DFT results

| compound | symmetry | theory | optical reflectivity R at 450 nm [%] | optical reflectivity R at 550 nm [%] | optical reflectivity R at 633 nm [%] | optical reflectivity R at 650 nm [%] |
|---|---|---|---|---|---|---|
| Cs2CrCl4 | I4/mmm | r2SCAN+U+rVV10 | 7 | 5 | 4 | 4 |